We ran rev-vdW-DF2 on CHC on Ru(0001) with 3.9 preadsorbed O atoms per nm² (supercell area of 1.02 nm²) and found that its shortest C-Ru distance (adsorbate C, surface Ru) is 1.96 angstrom, its C-C bond length of the adsorbed species is 1.38 angstrom and its r(C–H) within the adsorbate is 1.09 angstrom.